La2C2N4BrCl (space group P-1) (2 + 2 superlattice) was studied in DFT (PBEsol), where its calculated bandgap energy equals 3.28 eV. Within PET-MAD-S 1.6 (machine-learned potential), MgCaSbH (space group P6̄m2) is found to have a volume per atom of 20.7 Å3/atom. Within r2SCAN meta-GGA, GaAlSc₂N₄ (space group Pm) (m/n superlattice, m = 2, n = 2) is found to have a volume per atom of 12.5 Å3/atom. RhCaGeN (space group P4/nmm) was studied in DFT-LDA, where its volume per atom equals 15.8 Å3/atom. Within PET-MAD-S 1.6 (machine-learned potential), AuHgCuLa (space group C2/m) (m/n superlattice, m = 2, n = 2) is found to have a volume per atom of 22.4 Å3/atom. Within DFT (PBEsol), GaInFe₄ (space group P3̄m1) (m/n superlattice, m = 1, n = 1) is found to have a DOS near E_F (about ±0.4 eV) of 0.564 states/eV per atom, an electron spin polarization in an energy window around E_F of -24.85 %, a Hill-averaged shear modulus G_H of 53.16 GPa, a VRH-averaged elastic modulus E of 143.5 GPa, a stiffness matrix element C11 of 278.9 GPa and a stiffness matrix element C12 of 116.3 GPa. In₂BrCl (space group P4/mmm) (m/n superlattice, m = 1, n = 1) was studied in r2SCAN meta-GGA, where its electron band mass equals 0.30 mₑ. SnNiCaGe₂ (space group I4mm) was studied in PBEsol+DMFT, where its maximum dynamically screened moment of a d shell in the paramagnetic state equals 0.045 μB, its instantaneous d-shell moment (maximum over sites) equals 0.959 μB and its quasiparticle mass enhancement equals 1.068.